1. KTlCdSe3 [Cc]: r2SCAN+rVV10 net magnetic moment μ 0.00 μB per atom
2. Zn2I5Cl [P21/m]: r2SCANh net magnetic moment μ 0.00 μB per atom
3. rhombohedral Ag2Te3 [R-3m, rhombohedral]: DFT-r2SCAN net magnetic moment μ 0.00 μB per atom
4. Al2TeSe [R3m]: r2SCAN+rVV10 net magnetic moment μ 0.00 μB per atom
5. tetragonal Nb2BaO6 [P4/mmm, tetragonal]: DFT-r2SCAN net magnetic moment μ 0.00 μB per atom
6. cubic Hf2SiN4 [Fd-3m, cubic]: DFT-r2SCAN net magnetic moment μ 0.00 μB per atom
7. rhombohedral Pd2Te3 [R-3m, rhombohedral]: r2SCAN+rVV10 net magnetic moment μ 0.00 μB per atom
8. orthorhombic ZnMgTe2 [Pna21, orthorhombic]: DFT-HSE06 net magnetic moment μ 0.00 μB per atom
9. tetragonal InAgS2 [P-4m2, tetragonal]: r2SCAN+rVV10 net magnetic moment μ 0.00 μB per atom
10. trigonal CuAgBaGeTe4 [P31, trigonal]: DFT-r2SCAN net magnetic moment μ 0.00 μB per atom
11. monoclinic Sn4In8Cd4AsP15 [Cm, monoclinic]: r2SCAN+rVV10 net magnetic moment μ 0.00 μB per atom
12. hexagonal PtGd3P3 [P63/mmc, hexagonal]: DFT-r2SCAN (remark: the magnetic order is undecided) net magnetic moment μ 3.04 μB per atom
13. triclinic La2O4 [P-1, triclinic]: r2SCAN+rVV10 net magnetic moment μ 0.00 μB per atom
14. ZrTe3 [P21/m]: r2SCAN+rVV10 net magnetic moment μ 0.00 μB per atom
15. cubic TaTiSr2O6 [Fm-3m, cubic]: DFT-r2SCAN net magnetic moment μ 0.00 μB per atom
16. monoclinic La3BaSbSi3O13 [P21, monoclinic]: DFT-r2SCAN net magnetic moment μ 0.00 μB per atom
17. hexagonal CrIn2Cu3O6 [P63/mcm, hexagonal]: r2SCAN+U net magnetic moment μ 0.00 μB per atom
18. trigonal SrSi2 [P-3m1, trigonal]: r2SCAN+rVV10 net magnetic moment μ 0.00 μB per atom
19. monoclinic Ga2S3 [Cc, monoclinic]: DFT-r2SCAN net magnetic moment μ 0.00 μB per atom
20. orthorhombic AuCs3Si4 [Pmmn, orthorhombic]: DFT-HSE06 net magnetic moment μ 0.00 μB per atom
21. trigonal Tl6Ge2O7 [P-3, trigonal]: DFT-r2SCAN net magnetic moment μ 0.00 μB per atom
22. tetragonal V2CaO6 [I4mm, tetragonal]: DFT-HSE06 net magnetic moment μ 0.00 μB per atom
23. GaRhSe3 [R3m]: r2SCAN+rVV10 net magnetic moment μ 0.00 μB per atom
24. rhombohedral MoNb2TiC4 [R-3m, rhombohedral]: DFT-r2SCAN net magnetic moment μ 0.00 μB per atom
25. hexagonal AlBeZr [P-6m2, hexagonal]: r2SCAN+rVV10 net magnetic moment μ 0.00 μB per atom
26. rhombohedral SrCoS2O8 [R-3, rhombohedral]: r2SCAN+U (remark: the magnetic order is undecided) net magnetic moment μ 0.25 μB per atom
27. tetragonal MoAg6SiO8 [I41/amd, tetragonal]: DFT-r2SCAN net magnetic moment μ 0.00 μB per atom
28. tetragonal VTaO4 [I41md, tetragonal]: r2SCAN+U+rVV10 net magnetic moment μ 0.33 μB per atom
29. rhombohedral Ga2HgS2 [R-3m, rhombohedral]: r2SCAN+rVV10 net magnetic moment μ 0.00 μB per atom
30. tetragonal MoAl2N4 [I-42d, tetragonal]: DFT-r2SCAN net magnetic moment μ 0.00 μB per atom
31. monoclinic SbOF2 [C2/c, monoclinic]: r2SCAN+rVV10 net magnetic moment μ 0.00 μB per atom
32. rhombohedral BiTeF [R-3m, rhombohedral]: DFT-r2SCAN net magnetic moment μ 0.00 μB per atom